Computed values

| Formula | Space group | Theory | Result | experimental value |
|---|---|---|---|---|
| rutile tin dioxide | P4₂/mnm, tetragonal | PET-OMAD-S (machine-learned potential) | bulk elastic modulus 182 GPa | bulk modulus = 218 GPa (cassiterite, isothermal) |
| Ta₂NbN₃ | P6̄m2, hexagonal | DFT (PBEsol) | c33 844.0 GPa; c44 248.8 GPa; Voigt-Reuss-Hill Poisson ratio ν_VRH 0.217; aggregate compressional wave velocity V_P 7.297 km/s; polycrystalline transverse sound velocity 4.387 km/s; Debye temperature from elastic constants 656.5 K | - |